Calculated properties

Q: What does r2SCAN give for PtPd2Cu9 (P4/mmm, no. 123) (-3% uniaxial strain along [100])?
A: The average volume per atom is 12.4 Å³ per atom.

Task: estimate the GAM result for In3Al2N2P3 (R3m) (-1% biaxial strain in the (0001) plane).
Answer: average volume per atom 19.5 Å³ per atom

Q: What does r2SCAN give for Cu2InAlO4 (P2/m, no. 10) (-1% biaxial strain in the (100) plane)?
A: The average volume per atom is 11.7 Å³ per atom.

Q: What does r2SCAN give for In4GaAlAs6 (Cm, no. 8) (+1.6% biaxial strain in the (001) plane)?
A: The average volume per atom is 27.1 Å³ per atom.